Q: What does r2SCAN give for an Au_Fe center in Fe4PdPt (F-43m, No. 216) (1 out of 16)?
A: The density of states within about 0.4 eV of the Fermi energy is 0.499 states/eV per atom, the degree of spin polarisation around EF is -48.56 %, the net magnetic moment of the simulation cell (spin only) is 45.01 μB and the maximum site-projected spin moment is 2.991 μB.

Task: estimate the r2SCAN result for a neutral Zr_i center in In3Zr5 (P6_3/mcm, No. 193) (32 atoms per supercell).
Answer: density of states within about 0.4 eV of the Fermi energy 0.939 states/eV per atom

Q: What does MVS give for Ca2Ga4SnZn3 (P-4m2, No. 115)?
A: The density of states within about 0.4 eV of the Fermi energy is 0.199 states/eV per atom.

Task: estimate the optPBE-vdW result for a neutral Vac_Cu center (next to 8 Cu and 2 Si) in CaCu11Si (P-1, No. 2) (26 atoms per supercell).
Answer: density of states within about 0.4 eV of the Fermi energy 0.331 states/eV per atom

Task: estimate the PBEsol+SOC result for D022 Al3Ta.
Answer: density of states within about 0.4 eV of the Fermi energy 0.192 states/eV per atom

Task: estimate the HSE06 result for AgCo6Cu (Pmm2, No. 25) (remark: doubtful: the cell isn't fully relaxed).
Answer: density of states within about 0.4 eV of the Fermi energy 0.375 states/eV per atom, degree of spin polarisation around EF -31.73 %, maximum site-projected spin moment 2.159 μB and enthalpy of mixing ΔH_mix from the Pmmn end members Co3Ag and Co3Cu 44.50 meV/atom

Q: What does r2SCAN give for an Ir_Co center (site 2 of 4) in Co8MoNb2Ta (P3m1, No. 156) (1 out of 24)?
A: The density of states within about 0.4 eV of the Fermi energy is 1.193 states/eV per atom, the degree of spin polarisation around EF is -19.30 %, the net magnetic moment of the simulation cell (spin only) is 35.48 μB and the maximum site-projected spin moment is 1.652 μB.

Task: estimate the PBEsol result for a neutral Fe_Sc center in Fe3IrSc2 (R-3m, No. 166) (24 atoms per supercell).
Answer: density of states within about 0.4 eV of the Fermi energy 0.934 states/eV per atom, degree of spin polarisation around EF -18.57 %, net magnetic moment of the simulation cell (spin only) 23.7 μB and maximum site-projected spin moment 2.891 μB

Q: What does MVS give for PdAu4In2 (Cmmm)?
A: The density of states within about 0.4 eV of the Fermi energy is 0.348 states/eV per atom.

Task: estimate the r2SCAN+D3(BJ) result for ordered MoReS2.5Te0.5Se (Pm, No. 6).
Answer: density of states within about 0.4 eV of the Fermi energy 0.420 states/eV per atom and enthalpy of mixing ΔH_mix from the Pm end members Mo2Re2S5Te3 and Mo2Re2S5Se3 12.14 meV/atom

Q: What does HISS give for ordered MgHf0.5Zr0.5Rh2 (P4/mmm, No. 123)?
A: The density of states within about 0.4 eV of the Fermi energy is 0.151 states/eV per atom.

Q: What does HSE06 give for a neutral Sn_i center in InSe3Sn (P-1, No. 2) (30 atoms per supercell) (remark: doubtful: the average over energy may be far from the value at the Fermi level itself, and can even change the other way)?
A: The density of states within about 0.4 eV of the Fermi energy is 0.147 states/eV per atom.